Calculated properties

Compound; Symmetry; Case; Theory; Remark; Result
Li6TaBiO8; Fmm2; -2% uniaxial strain along [010]; r²SCAN; doubtful; hole conductivity effective mass (directional harmonic mean) 2.630 mₑ
In3B2Sb5; I-4m2; -; HSE06; -; calculated bandgap energy 0.00 eV
U2NBiSe2; P-4m2; -; SOGGA; -; magnetic moment per atom 0.80 Bohr magnetons per atom
Cu2Fe3Ho; P6/mmm; -; MVS; -; "density of states within about 0.2 eV of the Fermi energy 0.939 states/eV per atom; spin polarization near E_F -61.63 %; largest atomic spin magnetic moment 3.739 μ_B"